Simulation summary

Task: estimate the r2SCAN+rVV10 result for As2BaPd2Sr (No. 164).
Answer: interband ε2 (0.5 eV) 1.8, interband ε2 (0.75 eV) 8.5, interband ε2 (1 eV) 22, interband ε2 (1.25 eV) 7.3, interband ε2 (1.5 eV) 6.5 and interband ε2 (2 eV) 6.0

Task: estimate the HSE result for CsFeO7P2 (No. 14).
Answer: calculated least direct gap 3.95 eV

Task: estimate the r2SCAN+U result for CrO6TiZr (No. 102).
Answer: electrons per atom (filled shells, O 2p) 4.9 and band centre from the valence band top (filled shells, O 2p) -2.90 eV

Task: estimate the r2SCAN+rVV10 result for C6H6N2O4 (Pc).
Answer: electrons per atom (filled shells, C 2p) 2.3, band centre from the valence band top (filled shells, C 2p) -5.73 eV, electrons per atom (filled shells, H 1s) 0.6, band centre from the valence band top (filled shells, H 1s) -6.29 eV, electrons per atom (filled shells, O 2p) 4.7 and band centre from the valence band top (filled shells, O 2p) -3.45 eV